* NiPd [R-3m, rhombohedral]: DFT (r2SCAN) formation energy 0.03 eV per atom